Computed values

vdW-DF2 run on L12 Pt3Sn (Pm-3m), Ag substituting for Sn, 1 in 8 finished: density of electronic states g(E) within roughly 0.4 eV on either side of the Fermi level = 0.586 states/eV per atom
GFN1-xTB (tight binding) run on Mo3 Nb1 S2 Se6 (P3m1) (remark: doubtful: it relaxed to a cell whose proportions differ from the given one's by over 8%) finished: density of electronic states g(E) within roughly 0.4 eV on either side of the Fermi level = 0.360 states/eV per atom
PBEsol run on Ta1 Zn3 (P4/mmm), substitutional tungsten on the tantalum site, substituted fraction x = 1/8 finished: density of electronic states g(E) within roughly 0.4 eV on either side of the Fermi level = 0.296 states/eV per atom
PBEsol run on S4 Te4 V1 W3 (P3m1) (remark: doubtful) finished: density of electronic states g(E) within roughly 0.4 eV on either side of the Fermi level = 0.235 states/eV per atom